Computed values

Task: estimate the RPBE//rev-vdW-DF2 result for CH3CH2CH2 adsorbed on the Si-terminated CoSi2(111) surface (remark: the same calculation in rev-vdW-DF2 missed its lab check).
Answer: formation energy referenced to gas-phase CH4 and H2 2.15 eV